First-principles data

| Formula | Method | Remark | 0 K thermochemical limit for the reaction [eV] |
|---|---|---|---|
| H⁻ formation from gaseous SbH₂(SiH₃) by electron-induced ion-pair dissociation, leaving a rearranged SbH(SiH₃)⁺ fragment | PBE0-D3(BJ)//ωB97X-D3(BJ) | not checked against measurements | 10.21 |
| gas-phase electron-impact dissociative ionization Ti(SH)₂ + e⁻ → SH⁺ + Ti(SH) + 2e⁻ | B2GP-PLYP-D3(BJ)//ωB97X-D3(BJ) | not checked against measurements | 14.06 |
| gas-phase dissociative ionization e⁻ + Al(iPr) → Al⁺ + iPr + 2 e⁻ | B2GP-PLYP-D3(BJ)//ωB97X-D3(BJ) | not checked against measurements | 8.40 |
| process SnFCl₃(g) + e⁻ → SnCl₃(g) + F⁺(g) + 2e⁻ | PBE0-D3(BJ)//ωB97X-D3(BJ) | not checked against measurements | 21.85 |
| the gas-phase dissociative ionization e⁻ + WMe → W + CH3⁺ + 2 e⁻ | PBE0-D3(BJ)//ωB97X-D3(BJ) | not checked against measurements; a ground state's spin is unsure | 12.64 |
| gas-phase dissociative electron attachment e⁻ + InF3(PMe3) → InF2(PMe3) + F⁻ | ωB97M-V//ωB97X-D3(BJ) | not checked against measurements | 1.51 |
| gas-phase dissociative ionization e⁻ + Re(O)Me → ReMe + O⁺ + 2 e⁻ | PBE0-D3(BJ)//ωB97X-D3(BJ) | not checked against measurements; includes a large, rough spin-orbit shift | 20.25 |
| gas-phase dissociative ionization e⁻ + W(O)Me → WO + CH3⁺ + 2 e⁻ | r²SCAN-D4//ωB97X-D3(BJ) | not checked against measurements; a ground state's spin is unsure | 13.15 |
| the gas-phase dissociative ionization e⁻ + InH(OiPr) → In(OiPr)⁺ + H + 2 e⁻ | CCSD(T)//ωB97X-D3(BJ) | not checked against measurements | 9.15 |
| the gas-phase dissociative ionization e⁻ + ZrCl(OH)2 → ZrCl(OH) + OH⁺ + 2 e⁻ | B2GP-PLYP-D3(BJ)//ωB97X-D3(BJ) | not checked against measurements; a ground state's spin is unsure | 18.66 |
| the gas-phase dissociative ionization e⁻ + AlMe(nBu) → AlMe⁺ + nBu + 2 e⁻ | r²SCAN-D4//ωB97X-D3(BJ) | not checked against measurements | 9.35 |
| the gas-phase dissociative ionization e⁻ + Ge(SiMe3)Cl3 → GeCl3 + SiMe3⁺ + 2 e⁻ | r²SCAN-D4//ωB97X-D3(BJ) | not checked against measurements | 9.48 |
| the gas-phase dissociative electron attachment e⁻ + SnCl3(NEtMe) → SnCl2(NEtMe) + Cl⁻ | r²SCAN-D4//ωB97X-D3(BJ) | not checked against measurements | -0.46 |
| gas-phase dissociative ionization e⁻ + InMeEt → InEt + CH3⁺ + 2 e⁻ | ωB97M-V//ωB97X-D3(BJ) | not checked against measurements | 10.91 |
| gas-phase ion-pair dissociation e⁻ + ZrFCl₂ → ZrFCl⁺ + Cl⁻ + e⁻ | PBE0-D3(BJ)//ωB97X-D3(BJ) | not checked against measurements | 8.99 |
| gas-phase dissociative electron attachment e⁻ + Ti(NMe2)(OH)2 → Ti(NMe2)(OH) + OH⁻ | CCSD(T)//ωB97X-D3(BJ) | not checked against measurements | 3.69 |
| SH⁻ formation via the gas-phase ion-pair process B(SH) + e → SH⁻ + B⁺ + e | r²SCAN-D4//ωB97X-D3(BJ) | not checked against measurements | 10.62 |
| gas-phase dissociative ionization e⁻ + AsH2(SMe) → AsH2⁺ + SMe + 2 e⁻ | ωB97M-V//ωB97X-D3(BJ) | not checked against measurements | 11.73 |
| the gas-phase dissociative electron attachment e⁻ + PtI4 → PtI3 + I⁻ | PBE0-D3(BJ)//ωB97X-D3(BJ) | not checked against measurements | -1.72 |
| the gas-phase dissociative ionization e⁻ + Ta(NtBu)(NH2) → Ta(NtBu)⁺ + NH2 + 2 e⁻ | ωB97M-V//ωB97X-D3(BJ) | not checked against measurements; a ground state's spin is unsure; spin-contaminated | 10.96 |
| the gas-phase ion-pair formation e⁻ + NClBr → NBr⁺ + Cl⁻ + e⁻ | ωB97M-V//ωB97X-D3(BJ) | not checked against measurements | 8.97 |
| the gas-phase dissociative ionization e⁻ + SnMe2(tBu) → SnMe2 + tBu⁺ + 2 e⁻ | r²SCAN-D4//ωB97X-D3(BJ) | not checked against measurements | 7.95 |
| reaction SnHBr₂(g) + e⁻ → SnBr₂⁻(g) + H(g) | PBE0-D3(BJ)//ωB97X-D3(BJ) | not checked against measurements | -0.65 |
| the gas-phase dissociative electron attachment e⁻ + Se(SH)2 → Se(SH) + SH⁻ | PBE0-D3(BJ)//ωB97X-D3(BJ) | not checked against measurements | -0.01 |